{"compound": "Bi2Ge3Se6", "space_group": "R3m", "method": "r2SCAN+rVV10", "remark": "metallic, and in good metals electrons carry most of the heat", "bulk over shear modulus": 1.74, "longitudinal sound speed [km/s]": 2.96, "transverse sound speed [km/s]": 1.69, "mean sound speed [km/s]": 1.88, "Debye temperature [K]": 190, "minimum lattice thermal conductivity [W/(m K)]": 0.41}
{"compound": "Ba2ScPt4Sn3", "space_group": "P-4m2", "method": "DFT-r2SCAN", "absorption of a small sphere in water (400 to 700 nm) [μm²/μm³]": 22, "absorption of a small sphere in water (700 to 1350 nm) [μm²/μm³]": 7.6}
{"compound": "Ag2PdAlF6", "space_group": "P-1", "method": "DFT-r2SCAN", "elastic constant (C11) [GPa]": 119, "elastic constant (C12) [GPa]": 80.3, "elastic constant (C13) [GPa]": 60.7, "elastic constant (C22) [GPa]": 112, "elastic constant (C23) [GPa]": 52.0, "elastic constant (C33) [GPa]": 77.1}
{"compound": "Fe3Rh4Ga", "space_group": "P4/mmm", "method": "DFT-r2SCAN", "volume [Å³ per atom]": 13.4}
{"compound": "NiRh5Ir6", "space_group": "Immm", "method": "DFT-r2SCAN", "states at the Fermi level per eV per atom of its element (Ni 3d)": 1.24, "states at the Fermi level per eV per atom of its element (Rh 4d)": 1.09, "states at the Fermi level per eV per atom of its element (Ir 5d)": 1.04}
{"compound": "Rb2Ce2MgS6", "space_group": "C2/m", "method": "DFT-HSE06", "calculated least direct gap [eV]": 2.56, "calculated band gap with spin-orbit coupling [eV]": 2.46}
{"compound": "CuTe", "space_group": "P4/nmm", "method": "r2SCAN+rVV10", "mean Bader charge (Cu) [e]": 0.17, "mean Bader charge (Te) [e]": -0.17}
{"compound": "Y5ZrIr6", "space_group": "Cmmm", "method": "DFT-r2SCAN", "mean Bader basin volume (Y) [Å³]": 13.6, "mean Bader basin volume (Zr) [Å³]": 12.9, "mean Bader basin volume (Ir) [Å³]": 25.7}
{"compound": "K3Tl2PaSe6", "space_group": "C2/m", "method": "r2SCAN+rVV10", "mean Bader charge (K) [e]": 0.80, "mean Bader charge (Tl) [e]": 0.67, "mean Bader charge (Pa) [e]": 2.17, "mean Bader charge (Se) [e]": -0.98}
{"compound": "TiCrRhAl", "space_group": "F-43m", "method": "DFT-r2SCAN", "plasma frequency [eV]": 1.28, "rms Fermi velocity [×10⁵ m/s]": 1.05, "resistivity times mean free path [×10⁻¹⁶ Ω m²]": 34.0, "spin polarisation of current [%]": -94}
{"compound": "MgZn5", "space_group": "P6/mmm", "lab value": "MgZn5 (phase not stated): band gap 0 eV (metallic, no gap)", "method": "DFT-r2SCAN", "calculated band gap [eV]": 0.00}
{"compound": "Sr2Zn3InGa4", "space_group": "P-4m2", "method": "DFT-r2SCAN", "volume [Å³ per atom]": 21.1}
{"compound": "Sc2Mn2Ge2C", "space_group": "I4/mmm", "method": "DFT-r2SCAN", "net magnetic moment [μB per atom]": 0.00}
{"compound": "Ni8BP2", "space_group": "C2/m", "method": "DFT-r2SCAN", "nearest neighbours (Ni–B) [Å]": 2.11, "nearest neighbours (Ni–P) [Å]": 2.13}
{"compound": "Ba3CaRuO6", "space_group": "R-3c", "method": "DFT-r2SCAN", "mean Bader basin volume (Ba) [Å³]": 23.3, "mean Bader basin volume (Ca) [Å³]": 12.2, "mean Bader basin volume (Ru) [Å³]": 10.7, "mean Bader basin volume (O) [Å³]": 14.2}
{"compound": "Hf3Fe2Pd2As4", "space_group": "Pm", "method": "DFT-r2SCAN", "magnetisation [T]": 0.25, "spin polarisation at Fermi level [%]": -48}